Simulation summary

monoclinic Li5Fe2Cr3O10 (C2/m) | PBE | ΔEf -1.86 eV per atom
trigonal LuRh3Pb2 (P-3m1) | r²SCAN | net magnetic moment μ 0.00 μB/atom
rhombohedral CsRb2Ag3P2 (R-3m) | HSEsol | calculated minimum direct energy gap 1.94 eV | crystallographic density Dx 5.00 g/cm3 | energy relative to competing phases -13 meV/atom
triclinic NbIBr3 (P-1) | r2SCAN+D4 | ΔEf -0.93 eV per atom